DFT results

Crystal & Space group & Functional & Remark & Highest zone-center phonon [cm-1] \\
\hline
PbSn$_{2}$MgTe$_{4}$ & P2/m, monoclinic & WC & without LO-TO splitting & 183 \\